compound; case; functional; remark; hole injection barrier at the electrode to which the polarization points [eV]
a shorted capacitor of polar (Pca21) Hf0.5Zr0.5O2 (001) between N-ended MoN(0001) electrodes; 8 cation planes thick, ordered alloy, NiAs-type MoN strained to fit the film, abrupt single-domain model, polarization counted from cubic fluorite; RPBE on r²SCAN+rVV10 geometries; "the same calculation in HSE06 missed its lab check; the electrode is strained by up to 8.1%; an electrode reconstructed"; 1.27
short-circuited NbN(111)/HfO2(001)/NbN(111) capacitor with a polar Pca2_1 film and N-terminated electrodes; thickness: 8 cation planes, electrodes: NbN (B1) strained to the film, model: abrupt single-domain, P reference: cubic fluorite; LDA on r²SCAN+rVV10 geometries; "the same calculation in HSE06 missed its lab check; an electrode reconstructed"; 0.54